Simulation summary

Q: What does DFT-r2SCAN give for Zr3ZnAl3Ge2 (P-62m)?
A: The permittivity at 633 nm (ε1) is 12 and the permittivity at 633 nm (ε2) is 23.

Task: estimate the DFT-r2SCAN result for Ba2SrZn9 (R-3m).
Answer: permittivity at 633 nm (ε1) -3.5 and permittivity at 633 nm (ε2) 18

Q: What does r2SCAN+rVV10 give for Y2BiAs (R-3m)?
A: The permittivity at 633 nm (ε1) is 7.4 and the permittivity at 633 nm (ε2) is 10.

Q: What does DFT-r2SCAN give for La3Cu4Ge4 (Immm)?
A: The permittivity at 633 nm (ε1) is 9.0 and the permittivity at 633 nm (ε2) is 18.

Q: What does DFT-r2SCAN give for DyAgSb2 (P4/nmm)?
A: The permittivity at 633 nm (ε1) is 5.1 and the permittivity at 633 nm (ε2) is 15.

Task: estimate the DFT-r2SCAN result for ScMgAg2 (Fm-3m).
Answer: permittivity at 633 nm (ε1) -4.0 and permittivity at 633 nm (ε2) 9.6

Task: estimate the DFT-r2SCAN result for LaPd5Sn2 (Immm).
Answer: permittivity at 633 nm (ε1) -5.4 and permittivity at 633 nm (ε2) 19

Q: What does DFT-r2SCAN give for Mg4PdZn2 (R-3m)?
A: The permittivity at 633 nm (ε1) is -9.8 and the permittivity at 633 nm (ε2) is 19.

Q: What does DFT-r2SCAN give for Y3Rh2AgIn3 (P-62m)?
A: The permittivity at 633 nm (ε1) is -0.40 and the permittivity at 633 nm (ε2) is 18.

Q: What does DFT-r2SCAN give for Sr4PdPt3 (Pmm2)?
A: The permittivity at 633 nm (ε1) is 3.2 and the permittivity at 633 nm (ε2) is 12.

Q: What does DFT-r2SCAN give for PdTi3S6 (P-31c)?
A: The permittivity at 633 nm (ε1) is 5.9 and the permittivity at 633 nm (ε2) is 12.

Q: What does r2SCAN+rVV10 give for Ba2GeBiAs (P2_1/m)?
A: The permittivity at 633 nm (ε1) is 8.1 and the permittivity at 633 nm (ε2) is 8.4.

Q: What does DFT-r2SCAN give for ZrNb5Mo6 (Immm)?
A: The permittivity at 633 nm (ε1) is -3.2 and the permittivity at 633 nm (ε2) is 20.

Task: estimate the DFT-r2SCAN result for Y3IrAl3SnGe (P-6).
Answer: permittivity at 633 nm (ε1) 11 and permittivity at 633 nm (ε2) 19

Task: estimate the DFT-r2SCAN result for Sr2Zn3GaGe4 (P-4m2).
Answer: permittivity at 633 nm (ε1) 8.4 and permittivity at 633 nm (ε2) 23

Q: What does DFT-r2SCAN give for Ce2SnH2 (I4/mmm)?
A: The permittivity at 633 nm (ε1) is 5.6 and the permittivity at 633 nm (ε2) is 16.

Task: estimate the DFT-r2SCAN result for Hf2TiN3 (I4/mmm).
Answer: permittivity at 633 nm (ε1) -16 and permittivity at 633 nm (ε2) 9.0

Task: estimate the r2SCAN+rVV10 result for RhPtBi4 (P2_1/c).
Answer: permittivity at 633 nm (ε1) -2.4 and permittivity at 633 nm (ε2) 36

Q: What does DFT-r2SCAN give for Zr4NbRh3 (P4/mmm)?
A: The permittivity at 633 nm (ε1) is -6.8 and the permittivity at 633 nm (ε2) is 21.

Q: What does DFT-r2SCAN give for Ca3Ag2Sn (P-3m1)?
A: The permittivity at 633 nm (ε1) is -5.4 and the permittivity at 633 nm (ε2) is 9.9.

Q: What does DFT-r2SCAN give for Sc5Pd6Ga (Immm)?
A: The permittivity at 633 nm (ε1) is -4.1 and the permittivity at 633 nm (ε2) is 6.5.

Task: estimate the DFT-r2SCAN result for MgNiRuSi (F-43m).
Answer: permittivity at 633 nm (ε1) 0.88 and permittivity at 633 nm (ε2) 15

Task: estimate the DFT-r2SCAN result for titanium(III) phosphide (TiP) (P6_3/mmc).
Answer: permittivity at 633 nm (ε1) -1.2 and permittivity at 633 nm (ε2) 18

Task: estimate the DFT-r2SCAN result for Nb4MoMn5 (P4/mmm).
Answer: permittivity at 633 nm (ε1) 8.1 and permittivity at 633 nm (ε2) 34

Q: What does DFT-r2SCAN give for InGa4Bi (F-43m)?
A: The permittivity at 633 nm (ε1) is -52 and the permittivity at 633 nm (ε2) is 20.

Task: estimate the DFT-r2SCAN result for CaMg2Ru (Cmcm).
Answer: permittivity at 633 nm (ε1) -2.9 and permittivity at 633 nm (ε2) 18

Q: What does DFT-r2SCAN give for Ti4RhGa3 (P4/mmm)?
A: The permittivity at 633 nm (ε1) is -3.3 and the permittivity at 633 nm (ε2) is 25.

Q: What does DFT-r2SCAN give for Pd2Pt2Cu (Immm)?
A: The permittivity at 633 nm (ε1) is -18 and the permittivity at 633 nm (ε2) is 21.

Q: What does DFT-r2SCAN give for WRh3 (P6_3/mmc)?
A: The permittivity at 633 nm (ε1) is 20 and the permittivity at 633 nm (ε2) is 47.

Q: What does DFT-r2SCAN give for Pd7ZnP2Te2 (I4/mmm)?
A: The permittivity at 633 nm (ε1) is -13 and the permittivity at 633 nm (ε2) is 25.

Q: What does DFT-r2SCAN give for La2YRh4Ge3 (P-4m2)?
A: The permittivity at 633 nm (ε1) is 10 and the permittivity at 633 nm (ε2) is 18.

Q: What does DFT-r2SCAN give for Cu2Ge2AsP3 (C2)?
A: The permittivity at 633 nm (ε1) is 1.5 and the permittivity at 633 nm (ε2) is 3.0.